Crystal  Symmetry  Case  Functional  Remark  Result
O-transfer step from adsorbed COOH to the Ru(10$\bar{1}$5) surface, COOH* → COH* + O*  -  -  optB88-vdW//rev-vdW-DF2  the same calculation in rev-vdW-DF2 missed its lab check  reaction barrier measured from the adsorbed reactant 1.02 eV
reaction cyclo[CH(SiH2)CHCHCHCH]* → (Cp)* + SiH2* on Ni/Si-terminated NiSi(010) (axes b < a < c)  -  -  optB88-vdW//rev-vdW-DF2  not checked against measurements  energy change of the surface reaction, each species adsorbed on its own -0.26 eV
step in which adsorbed CH$_{3}$C and adsorbed O react to give adsorbed CH$_{2}$C and adsorbed OH on Ir(111)  -  -  RPBE//rev-vdW-DF2  -  barrier height from the separately adsorbed reactants 1.81 eV
dissociation of adsorbed Al(C$_{2}$H$_{5}$)$_{3}$ into adsorbed Al(C$_{2}$H$_{5}$)$_{2}$ and C$_{2}$H$_{5}$ on Al-terminated θ-CuAl$_{2}$(001) with 6.2 preadsorbed C$_{2}$H$_{5}$ per nm²  -  1.46 nm² of surface per periodic cell  RPBE//rev-vdW-DF2  the surface itself rearranges; the layer rearranges into a higher form than its reference, and a lower one may exist; it binds differently on the clean surface  ΔE$_{a}$,app (covered − clean), with gas-phase reference states 4.57 eV
an O vacancy in amorphous In-Zn oxide (In:Zn = 1:3)  -  mean over sites, Fermi level at the conduction band minimum, against ½O2  HISS  a learned potential made the glass; not checked against measurements  defect formation energy E^f[X^q] for q = +2 3.86 eV
zinc-blende GeSi  F-43m  interstitial Mg, ordered model, charge +2  DFT (PBEsol)  -  shortest Mg–Si distance around Mg (×4) 2.55 angstrom; Mg–Si stretching force constant for the 4 nearest Si neighbors 4.4 eV/Å²; shortest Mg–Ge distance around Mg (×6) 2.83 angstrom; Mg–Ge stretching force constant for the 6 nearest Ge neighbors 1.8 eV/Å²
the reaction cyclo[CCCHCHCH]* → CCHCHCHC* on Al/Sc-terminated Al3Sc(111)  -  -  optB88-vdW//rev-vdW-DF2  the same calculation in rev-vdW-DF2 missed its lab check  reaction barrier measured from the adsorbed reactant 1.13 eV
stack of Al2O3 on Al0.25Ga0.75N(0001)  -  heterointerface 1, Ga-polar Al$_{0.25}$Ga$_{0.75}$N(0001)/Al$_{2}$O$_{3}$  r2SCAN meta-GGA  one small model of the interface; the same calculation in HSE06 missed its lab check  energy by which the VBM of amorphous Al$_{2}$O$_{3}$ lies below the VBM of Al$_{0.25}$Ga$_{0.75}$N -0.03 eV; height of the amorphous Al$_{2}$O$_{3}$ conduction band edge above that of Al$_{0.25}$Ga$_{0.75}$N 1.51 eV
Ni$_{11}$Zr$_{9}$  I4/m, no. 87  crystal structure from r2SCAN  LAK  -  mean Fermi velocity v$_{F}$ 2.53 ×10⁵ m/s
neutral C atom interacting with a neutral Te atom in vacuum  -  head-on approach along the lowest potential curve found, at the stated c.m. energy  scalar-relativistic MP2  not checked against measurements  apsis of the collision at 1000 eV 0.4339 angstrom; apsis of the collision at 3000 eV 0.2746 angstrom
natively oxidized Cu (modeled by Cu$_{2}$O(100), 5.6 μ-OH/nm²) vs amorphous SiO$_{2}$ (4.1 OH/nm²)  -  initial uptake of dicarbonyl(cyclopentadienyl)(ethyl)ruthenium with no inhibitor, P$_{prec}$ = 10 Pa  transition-state theory on r²SCAN+rVV10 (no better than guessing on published processes)  this method missed its lab check on sticking probabilities; first steps on ideal surfaces, not a film's selectivity; one patch of a glass that a learned potential made; the slab has a lower form; this approach missed its lab check on selectivity; uptake on SiO2 is rough; uptake on oxidised Cu may be too high  decimal log of the ratio of uptake rates on oxidized Cu and on SiO$_{2}$ at 150 °C -4.6; decimal log of the ratio of uptake rates on oxidized Cu and on SiO$_{2}$ at 250 °C -3.9; decimal log of the ratio of uptake rates on oxidized Cu and on SiO$_{2}$ at 350 °C -3.3
ferroelectric t-PbTiO$_{3}$(001) (P4mm) between (001)-oriented platinum plates with no voltage across them  -  film: 17 cation layers, termination: PbO, biaxial strain: -1%, electrodes: Pt (fcc) strained to the film, model: abrupt single-domain  r²SCAN+rVV10  this method missed its lab check; includes any change in the interface's bonding  change in electron Schottky barrier height on polarization reversal (P away from minus toward the electrode) 0.43 eV; electron barrier for polarization away from the electrode minus that for polarization toward it, with the difference scaled to a thick film 0.45 eV; effective screening length 0.020 angstrom